Computed values

Q: What does transition-state theory on r²SCAN+rVV10 (no better than guessing on published processes) give for the initial uptake of RuO4 after the inhibitor butylphosphonic acid (100 Pa; a layer with a one-molecule gap in each cell wherever it stays) on bare ruthenium(0001) versus amorphous SiO2, OH coverage 4.1 nm⁻² (precursor partial pressure 10 Pa) (remark: this method missed its lab check on sticking probabilities; first steps on ideal surfaces, not a film's selectivity; one patch of a glass that a learned potential made; the slab has a lower form; this approach missed its lab check on selectivity; uptake on Ru(0001) is rough)?
A: The log10(R_Ru(0001)/R_SiO2) for uptake at 150 °C is 9.6 and the log10(R_Ru(0001)/R_SiO2) for uptake at 250 °C is 8.5.